Calculated properties

AlO8RbS2 (space group P-3m1)
functional: r2SCAN
O 2p orbital occupancy per atom: 5.0
barycentre of the filled part of the O 2p band referenced to the valence band edge E_v: -3.09 eV

MgMnP (space group Pnma)
functional: r2SCAN
Mn 3d orbital occupancy per atom: 5.8
barycentre of the filled part of the Mn 3d band referenced to the Fermi energy: -2.87 eV
P 3p orbital occupancy per atom: 4.6
barycentre of the filled part of the P 3p band referenced to the Fermi energy: -4.52 eV

Au5Pd6Te (space group Immm)
functional: r2SCAN
Te 5p orbital occupancy per atom: 3.8
barycentre of the filled part of the Te 5p band referenced to the Fermi energy: -5.54 eV

RuSiZr (space group Pnma)
functional: r2SCAN
Zr 4d orbital occupancy per atom: 3.0
barycentre of the filled part of the Zr 4d band referenced to the Fermi energy: -2.45 eV
Ru 4d orbital occupancy per atom: 7.4
barycentre of the filled part of the Ru 4d band referenced to the Fermi energy: -2.69 eV
Si 3p orbital occupancy per atom: 2.9
barycentre of the filled part of the Si 3p band referenced to the Fermi energy: -3.54 eV

MgRu2Si2 (space group I4/mmm)
functional: r2SCAN
Ru 4d orbital occupancy per atom: 7.7
barycentre of the filled part of the Ru 4d band referenced to the Fermi energy: -2.38 eV
Si 3p orbital occupancy per atom: 2.9
barycentre of the filled part of the Si 3p band referenced to the Fermi energy: -3.71 eV

Cl8Cu2MnRb (space group P-1)
functional: r²SCAN+U+rVV10
Cl 3p orbital occupancy per atom: 5.5
barycentre of the filled part of the Cl 3p band referenced to the valence band edge E_v: -2.42 eV

AsGePt (space group Pbca)
functional: r2SCAN
Pt 5d orbital occupancy per atom: 8.8
barycentre of the filled part of the Pt 5d band referenced to the valence band edge E_v: -4.31 eV
Ge 4s orbital occupancy per atom: 1.5
barycentre of the filled part of the Ge 4s band referenced to the valence band edge E_v: -8.70 eV
Ge 4p orbital occupancy per atom: 2.5
barycentre of the filled part of the Ge 4p band referenced to the valence band edge E_v: -3.98 eV

IrNiRh2 (space group Pmmm)
functional: r2SCAN
Ni 3d orbital occupancy per atom: 8.7
barycentre of the filled part of the Ni 3d band referenced to the Fermi energy: -2.09 eV
Rh 4d orbital occupancy per atom: 8.2
barycentre of the filled part of the Rh 4d band referenced to the Fermi energy: -3.24 eV
Ir 5d orbital occupancy per atom: 7.8
barycentre of the filled part of the Ir 5d band referenced to the Fermi energy: -3.85 eV

Ac2Ga7Mg (space group P-4m2)
functional: r2SCAN
Ac 6d orbital occupancy per atom: 2.2
barycentre of the filled part of the Ac 6d band referenced to the Fermi energy: -3.14 eV
Ac 5f orbital occupancy per atom: 0.4
barycentre of the filled part of the Ac 5f band referenced to the Fermi energy: -3.21 eV
Ga 4s orbital occupancy per atom: 1.0
barycentre of the filled part of the Ga 4s band referenced to the Fermi energy: -6.88 eV

CsNpO4 (space group P21/c)
functional: r2SCAN
O 2p orbital occupancy per atom: 4.4
barycentre of the filled part of the O 2p band referenced to the valence band edge E_v: -2.23 eV

GePt2 (space group I4/mmm)
functional: r2SCAN
Pt 5d orbital occupancy per atom: 9.0
barycentre of the filled part of the Pt 5d band referenced to the Fermi energy: -3.75 eV
Ge 4s orbital occupancy per atom: 1.4
barycentre of the filled part of the Ge 4s band referenced to the Fermi energy: -10.18 eV
Ge 4p orbital occupancy per atom: 2.8
barycentre of the filled part of the Ge 4p band referenced to the Fermi energy: -5.19 eV

Be2Ta2W (space group P4/mbm)
functional: r2SCAN
Ta 5d orbital occupancy per atom: 3.9
barycentre of the filled part of the Ta 5d band referenced to the Fermi energy: -1.86 eV
W 5d orbital occupancy per atom: 4.8
barycentre of the filled part of the W 5d band referenced to the Fermi energy: -1.90 eV

CuPd6Pt2 (space group C2/m)
functional: r2SCAN
Pd 4d orbital occupancy per atom: 9.3
barycentre of the filled part of the Pd 4d band referenced to the Fermi energy: -2.55 eV
Pt 5d orbital occupancy per atom: 8.9
barycentre of the filled part of the Pt 5d band referenced to the Fermi energy: -3.05 eV
Cu 3d orbital occupancy per atom: 9.8
barycentre of the filled part of the Cu 3d band referenced to the Fermi energy: -1.96 eV

Bi2FeZr5 (space group Pbam)
functional: r2SCAN
Zr 4d orbital occupancy per atom: 3.2
barycentre of the filled part of the Zr 4d band referenced to the Fermi energy: -1.92 eV
Fe 3d orbital occupancy per atom: 6.9
barycentre of the filled part of the Fe 3d band referenced to the Fermi energy: -2.17 eV
Bi 6s orbital occupancy per atom: 1.6
barycentre of the filled part of the Bi 6s band referenced to the Fermi energy: -11.94 eV

C9H10NO9Sm (space group P-1)
functional: r²SCAN+rVV10
C 2p orbital occupancy per atom: 2.4
barycentre of the filled part of the C 2p band referenced to the valence band edge E_v: -5.43 eV
O 2p orbital occupancy per atom: 4.7
barycentre of the filled part of the O 2p band referenced to the valence band edge E_v: -3.84 eV

ordered MgTa0.25Nb0.75N2 (space group R-3m)
functional: r2SCAN
Ta 5d orbital occupancy per atom: 2.9
barycentre of the filled part of the Ta 5d band referenced to the Fermi energy: -5.10 eV
Nb 4d orbital occupancy per atom: 3.2
barycentre of the filled part of the Nb 4d band referenced to the Fermi energy: -4.58 eV
N 2p orbital occupancy per atom: 4.4
barycentre of the filled part of the N 2p band referenced to the Fermi energy: -4.76 eV